Computed values

compound, space group, system, theory, remark, result
orthorhombic Pb2CdS3, Imm2, "(100) face, 4.2 Å thin film", DFT (PBEsol), -, surface energy per unit area 0.25 J m-2
trigonal Ir7Rh2, P-31m, "(0001) face, 13.2 Å thin film", r2SCAN meta-GGA, -, surface energy per unit area 2.47 J m-2
SiGe, Fmmm, "(100) surface, 13.7 Å film, hydrogen-capped", HSE06 hybrid DFT, -, calculated E_g^dir 1.453 eV
triclinic Ge4Zn2O4BrCl3, P1, -, r2SCAN+rVV10, -, E_f -1.26 eV/atom
orthorhombic Cd2HgSe2Te, Imm2, -, PET-OMAD-S (machine-learned potential), -, "Hill-averaged shear modulus G_H 13.66 GPa; Young's modulus (Voigt–Reuss–Hill average) 37.36 GPa; Poisson's ratio (Hill) 0.367; longitudinal sound velocity v_l (polycrystalline) 3.167 km/s; speed of sound (shear waves, polycrystal) 1.450 km/s; Debye temperature from elastic constants 156.1 K"
monoclinic Cd6SSe2Te3, Cm, "Ga-for-Cd substitution (site 5 of 6), 1 out of 18", PET-MAD-S 1.6 (machine-learned potential), -, substitutional energy 0.82 eV
tetragonal ZrTa2WC4, I-4m2, -, r2SCAN meta-GGA, -, D(E) averaged from about 0.4 eV below to about 0.4 eV above E_F 0.349 states/eV per atom
trigonal VCo2NiSi5, P3m1, "(11-20) face, 3.8 Å thin film", BEEF-vdW, -, D(E) averaged from about 0.2 eV below to about 0.2 eV above E_F 0.674 states/eV per atom
Ir7Pt, Fm-3m, "neutral O interstitial, 32-atom cell, Pt-rich", OFR2, doubtful: it includes the strain energy of another functional's geometry, E_f 2.46 eV
hexagonal SnMoTe4, P-6m2, -, HSE06 hybrid DFT, doubtful, D(E) averaged from about 0.4 eV below to about 0.4 eV above E_F 0.324 states/eV per atom
tetragonal Hf4SnGe, P4/mcc, -, r2SCAN meta-GGA, -, cell parameter a 6.739 angstrom; cell parameter along the c axis 5.452 angstrom; density 12.14 g/cm^3; mean nearest-neighbour distance 2.794 angstrom; minimum nearest-neighbour distance 2.726 angstrom
La2CuSi2, C2/m, "(010) surface, 6.3 Å film", DFT (PBEsol), -, surface energy per unit area 1.40 J m-2